First-principles data

Crystal  Case  Functional  Remark  Result
clean (1̄11) face of ZrO₂ in the monoclinic phase  O atom (bonded to C, and to Zr of the surface; O-C 1.29 Å, O-surface Zr 2.16 Å) of intact adsorbed CoCp(CO)2, coverage 0.75 per nm²  r2SCAN on r2SCAN+rVV10 geometries  -  Bader charge of O (ground state) -1.23 e
aluminum nitride (AlN)  Va_{N}-Ga_{Al} pair, charge +2, spin 1/2, about Cs symmetry, nucleus: Ga with 3 N at 1.89 to 1.90 Å, part of the defect and with the most spin  DD-PBE0 on HSE06 geometries  the isotropic part lacks core polarization  isotropic ⁶⁹Ga hyperfine coupling a 152 MHz; axial ⁶⁹Ga hyperfine coupling b (A∥ = a + 2b) 40.2 MHz
gas-phase ligand exchange via proton transfer TaI₅ + (CH₃)₂NNH₂ → Ta(CH₃N(CH₃)NH)I4 + HI  -  ωB97X-D3(BJ)  -  Ta-N distance (new bond in the first product) 1.92 Å; Ta-N Mayer bond order (new bond in the first product) 1.73; Hirshfeld charge on the Ta in the first product 0.44 e; H-I distance (new bond in the second product) 1.61 Å; H-I Mayer bond order (new bond in the second product) 0.99
the aqueous conversion of [TiO(C2H4O2)2(H2O)3]²⁺ (distorted octahedral, singlet, ligand bound by 2 carboxyl O, protonated at carboxyl O ×2) to [Ti(C2H3O2)(C2H4O2)(OH)(H2O)3]²⁺ (octahedral, singlet, ligand bound by 2 carboxyl O, protonated at carboxyl O)  balanced by liquid water; ligand, in any protonation state: acetate  ωB97M-V/SMD//B3LYP-D4 with no outer waters  not checked against measurements  standard Gibbs energy change at 25 °C 13.5 kJ/mol